Q: What does transition-state theory on r²SCAN+rVV10 give for the reaction Ru(chd)(CO)3 → Ru(chd)(CO)2* + CO (Ru(chd)(CO)3 = tricarbonyl(1,3-cyclohexadiene)ruthenium) at a full inhibitor layer of bis(dimethylamino)dimethylsilane (bound by SiMe2(NMe2)2 + H* → SiC4H12N* + C2H7N; 2.1 per nm²) on amorphous SiO2 with 4.1 OH/nm² (1.45 nm² surface unit cell, gas-phase pressure of 10 Pa) (remark: not checked against measurements; one patch of a glass that a learned potential made; the slab has a lower form; with estimated vibrations)?
A: The log10 of the prefactor of the reaction from the adsorbed state in s⁻¹ at 250 °C is 13.9 and the log10 of the rate constant from the adsorbed state in s⁻¹ at 250 °C is -7.3.

Task: estimate the transition-state theory on r²SCAN+rVV10 result for the reaction SiMe3Cl → SiC3H9* + Cl* (SiMe3Cl = chlorotrimethylsilane) on bare W(110) (1.13 nm² cell, gas at 10 Pa) (remark: this method missed its lab check on sticking probabilities; with estimated vibrations).
Answer: log10 of the prefactor of the reaction from the adsorbed state in s⁻¹ at 250 °C 12.0 and log10 of the rate constant from the adsorbed state in s⁻¹ at 250 °C 7.5

Task: estimate the transition-state theory on r²SCAN+rVV10 result for the reaction [C6H5N]H* + SiH3(NiPr2) → [C6H5N]SiH3* + HNiPr2 (SiH3(NiPr2) = (diisopropylamino)silane) at a full inhibitor layer of aniline (bound by aniline → C6H6N* + ½ H2; 5.4 per nm²) on bare Cu(111) slab (1.48 nm² surface unit cell, gas-phase pressure of 10 Pa) (remark: not checked against measurements; from a constrained structure, not a true saddle; with estimated vibrations).
Answer: log10 of the prefactor of the reaction from the adsorbed state in s⁻¹ at 250 °C 12.4 and log10 of the rate constant from the adsorbed state in s⁻¹ at 250 °C -48.1

Task: estimate the transition-state theory on r²SCAN+rVV10 result for the reaction [C2H5O]* + Hf(NEtMe)4 → NEtMe* + [C2H5O]Hf(NEtMe)3 (Hf(NEtMe)4 = tetrakis(ethylmethylamido)hafnium) at a full inhibitor layer of ethanol (bound by EtOH → C2H5O* + ½ H2; 5.7 per nm²) on bare Ru(0001) slab (1.57 nm² surface unit cell, gas-phase pressure of 10 Pa) (remark: not checked against measurements; an unconfirmed saddle; with estimated vibrations).
Answer: log10 of the prefactor of the reaction from the adsorbed state in s⁻¹ at 250 °C 9.7 and log10 of the rate constant from the adsorbed state in s⁻¹ at 250 °C -9.6